Calculated properties

rev-vdW-DF2 gives the band of the Si-O stretch of OH bonded to Si (the higher in wavenumber of 2 such; 2 modes per cell) at the reacting site after the step O-H* + SiMe3(NMe2) → O-SiMe2(NMe2)* + CH4 on amorphous SiO2 with 4.1 OH per nm² (1.5 nm² cell) (remark: such values missed their lab check in r2SCAN+rVV10; one small patch, and a learned potential made the glass; the product may have lower forms) an intensity-weighted ⟨ν̃_harm⟩ of 953 cm-1.
rev-vdW-DF2 predicts that the band of the wag of H bonded to B and Ge (mixed with the rock of BH2 bonded to two Ge; twist of BH2 bonded to two Ge; one mode per cell) at the reacting site after the step B2H6(g) → BH3* + BH3(g) (at the two atoms of one dimer (bare Ge and bare Ge)) on Ge(001)-(2×1) surface terminated with hydrogen except at the reaction site (simulation cell of 2.6 nm²) (remark: the product may have lower forms) has a vibrational frequency in the harmonic approximation of 349 cm-1.
RPBE at r2SCAN's lattice gives an interstitial H atom paired with an interstitial H atom in cubic Sc2O3 [Ia-3, No. 206] (charge 0, C1 symmetry, local vibrational mode: the highest of 4, mainly a stretch of H-H) (remark: the structure may be metastable in r2SCAN) a vibrational frequency in the harmonic approximation of 4219 cm-1.
RPBE at r2SCAN's lattice predicts that a N-for-O substitution paired with a C-for-O substitution in beta-Ga2O3 [C2/m, No. 12] (charge +1, at a 3-fold site of O, C1 symmetry, local vibrational mode: the highest of 2, mainly a stretch of N-C) (remark: its lab check passed, but had no case like this) has a vibrational frequency in the harmonic approximation of 1452 cm-1.
PBEsol predicts that the band of the bend of OH bonded to two Hf (the highest in wavenumber of 7 such; one mode per cell) at the reacting site after the step O-HfCl3* + H2O → O-HfCl2(OH)* + HCl (earlier: HfCl4 binds at O-H and loses Cl as HCl) on a-HfO2 (6.7 OH/nm²) (simulation cell of 1.2 nm²) (remark: such values missed their lab check in r2SCAN+rVV10; one small patch, and a learned potential made the glass; the product may have lower forms) has a vibrational frequency in the harmonic approximation of 1281 cm-1.
rev-vdW-DF2 gives the band of the rock of CH3 bonded to C (mixed with the skeletal bend at CH bonded to two C and O; the 4th highest in wavenumber of 4 such; one mode per cell) at the reacting site after the step AlMe2(OiPr) → AlMe(OiPr)* + Me* on clean Ru(0001) surface (simulation cell of 1.0 nm²) (remark: such values missed their lab check in r2SCAN+rVV10; the product may have lower forms) a vibrational frequency in the harmonic approximation of 379 cm-1.
RPBE at r2SCAN's lattice gives interstitial C in C [Fd-3m] (charge -1, D2 but nearly D2d symmetry, local vibrational mode: the highest of 2, mainly a stretch of C-C) a vibrational frequency in the harmonic approximation of 1897 cm-1.
PBEsol predicts that the band of the in-plane vibration of H bonded to three Mo (the highest in wavenumber of 3 such; 2 modes per cell) at the reacting site after the step SiH2* → SiH* + H* (earlier: SiH4 dissociates at its bond to H, then the fragment gives H to the face) on clean Mo(110) surface (simulation cell of 1.1 nm²) (remark: such values missed their lab check in r2SCAN+rVV10; the product may have lower forms) has an intensity-weighted ⟨ν̃_harm⟩ of 934 cm-1.